We ran r²SCAN-L on GaAl₄InSe₅S (Cm) (remark: doubtful: it includes the strain energy of another functional's geometry) and found that its formation energy per atom is -0.79 eV per atom. We ran r²SCAN+rVV10 on a sheet of Ni3GeTe2 (P63/mmc) (1 layer) and found that its formation energy per atom is -0.19 eV per atom. When SrLiCuO2 (P-4m2) is calculated with SevenNet-0 (machine-learned potential), the formation energy per atom is -1.71 eV per atom. When Zr₃Sc₆S₂O (C2/m) is calculated with r²SCAN, the formation energy per atom is -1.12 eV per atom. When ZnCd₅S₂Se₄ (P31m) is calculated with r²SCAN, the formation energy per atom is -0.78 eV per atom. When In8Te2Se3S3 (Cm) is calculated with r²SCAN+D3(BJ), the formation energy per atom is -0.62 eV per atom. We ran rVV10 on BiSb3Se4Te2 (Cm) and found that its formation energy per atom is -0.21 eV per atom. When CrB-type YGe (Cmcm) is calculated with MACE-MPA-0 (machine-learned potential), the formation energy per atom is -0.91 eV per atom. We ran MACE-MPA-0 (machine-learned potential) on Al₆AgCu₂Co₆ (Fmmm) (remark: doubtful: it relaxed to a cell whose proportions differ from the given one's by over 8%) and found that its formation energy per atom is -0.25 eV per atom. We ran rMS-RPBEl on Sn₂Ni₃Cu₃ (Pm) (remark: doubtful: it includes the strain energy of another functional's geometry) and found that its formation energy per atom is -0.11 eV per atom. When Al₂La₈Ge (C2/m) is calculated with HSE06 (remark: doubtful: it includes the strain energy of another functional's geometry), the formation energy per atom is -0.34 eV per atom. We ran PET-OMat-S (machine-learned potential) on ThCr2Si2-type Fe₂TbGe₂ (I4/mmm) and found that its formation energy per atom is -0.47 eV per atom.